According to DFT (r2SCAN), cubic WO3 (remark: doubtful) has a conduction-band effective mass of 0.26 m_e. When WO3 (P21/c) is measured, the electron mass is 0.9 m_e (298 K, approximate value).

According to DFT (r2SCAN), antifluorite Li2Se (space group Fm-3m, cubic) has a conduction-band effective mass of 0.37 m_e.

According to DFT (PBEsol), tetragonal Li3GaN2 (space group I4_1/amd, tetragonal) has a conduction-band effective mass of 0.37 m_e.

According to DFT (PBEsol), trigonal Mg3CdZn2Se6 (space group P3m1, trigonal) (fixed Mg3CdZn2S6 cell) has a conduction-band effective mass of 0.14 m_e.

At the optB88-vdW level, trigonal Hf2TiO6 (space group P-3m1, trigonal) (fixed Hf2ZrO6 cell) shows a conduction-band effective mass of 2.36 m_e.

At the DFT (r2SCAN) level, tetragonal Zn5S4Se (space group I-4m2, tetragonal) (+2.4% (001) biaxial strain) shows a conduction-band effective mass of 0.18 m_e.

According to PBEsol+D3(BJ), CsKH4SO5 (space group Cm) has a conduction-band effective mass of 0.99 m_e.

According to DFT (r2SCAN), monoclinic Y6ScInN8 (space group C2/m, monoclinic) (uniaxial ε_[100] = +4.5%, ε⊥ = 0) has a conduction-band effective mass of 0.30 m_e.

According to LAK, orthorhombic AlGaPAs (space group Pmc2_1, orthorhombic) (remark: doubtful) has a conduction-band effective mass of 0.31 m_e.

At the PBEsol+D3(BJ) level, monoclinic NaN3 (space group C2/m, monoclinic) (at a pressure of 6 GPa) (remark: doubtful) shows a conduction-band effective mass of 2.10 m_e.

According to DFT (PBEsol), monoclinic KCrAs2S7 (space group C2, monoclinic) (+1.6% (001) biaxial strain) has a conduction-band effective mass of 0.36 m_e.

At the DFT (PBE) level, orthorhombic La2TiO5 (space group Pnma, orthorhombic) (uniaxial ε_[100] = -3%, ε⊥ = 0) shows a conduction-band effective mass of 2.40 m_e.

According to DFT (PBE), orthorhombic Hf2SnGeO8 (space group Immm, orthorhombic) (-1.6% (001) biaxial strain) has a conduction-band effective mass of 0.35 m_e.

According to DFT (PBE), cubic Sn2BiTaO6 (space group Fm-3m, cubic) has a conduction-band effective mass of 0.31 m_e.

At the DFT (r2SCAN) level, rhombohedral Bi2FeAlO6 (space group R3, rhombohedral) (+3% (0001) biaxial strain) (remark: not the ground state; doubtful: two programs disagree under PBEsol) shows a conduction-band effective mass of 2.45 m_e.

At the DFT (r2SCAN) level, cubic Zn3P2 (space group Ia-3, cubic) (remark: doubtful) shows a conduction-band effective mass of 0.26 m_e.

At the DFT (PBE) level, trigonal BaSr2Ti2SnO9 (space group P3m1, trigonal) (+1% (11-20) biaxial strain) (remark: doubtful) shows a conduction-band effective mass of 1.34 m_e.

At the DFT (PBE) level, cubic GeAl2O4 (space group Fd-3m, cubic) shows a conduction-band effective mass of 0.87 m_e.

According to mBJ, monoclinic ScGa4Al3N8 (space group Pm, monoclinic) (uniaxial ε_[100] = -3%, ε⊥ = 0) has a conduction-band effective mass of 0.32 m_e.

At the vdW-DF-cx level, cubic perovskite BaTiO3 (under uniaxial strain of +1% in the [110] direction) shows a conduction-band effective mass of 0.56 m_e. When BaTiO3 (P4mm) is measured, the electron mass is 6.5 m_e (n-type).

At the DFT (r2SCAN) level, rhombohedral YLuAl2O6 (space group R3, rhombohedral) shows a conduction-band effective mass of 0.50 m_e.

According to DFT (PBE), monoclinic Ge3Si3N8 (space group C2, monoclinic) (under uniaxial strain of +0.5% in the [100] direction) has a conduction-band effective mass of 0.34 m_e.

At the AM05 level, tetragonal LiLaTa2O7 (space group I-4m2, tetragonal) shows a conduction-band effective mass of 0.50 m_e.

At the DFT (PBE) level, rhombohedral Pb2ZrSnO6 (space group R3m, rhombohedral) shows a conduction-band effective mass of 0.36 m_e.

At the DFT (PBE) level, trigonal GeSiO4 (space group P-3m1, trigonal) shows a conduction-band effective mass of 0.47 m_e.

According to DFT (PBEsol), YNbO4 (space group P21/c) (remark: doubtful) has a conduction-band effective mass of 0.66 m_e.

At the vdW-DF-cx level, rhombohedral Zn2SnGeO6 (space group R3, rhombohedral) (-1.6% (0001) biaxial strain) shows a conduction-band effective mass of 0.21 m_e.

At the DFT (r2SCAN) level, trigonal Y3Sc2AlN6 (space group P3m1, trigonal) shows a conduction-band effective mass of 0.27 m_e.

At the SCAN level, defect chalcopyrite ZnGa2S4 (+2% (001) biaxial strain) shows a conduction-band effective mass of 0.24 m_e.

At the GLLB-SC level, orthorhombic Ba3ZrTi2O9 (space group Cmm2, orthorhombic) (at a pressure of 10 GPa) shows a conduction-band effective mass of 0.77 m_e.

At the DFT (PBEsol) level, orthorhombic TiSiO4 (space group Cmmm, orthorhombic) shows a conduction-band effective mass of 0.82 m_e.

According to GFN1-xTB (tight binding), a 2D sheet of TiPt2S2Se4 (uniaxial strain of +2% parallel to the shortest primitive vector) (remark: doubtful) has a conduction-band effective mass of 3.94 m_e.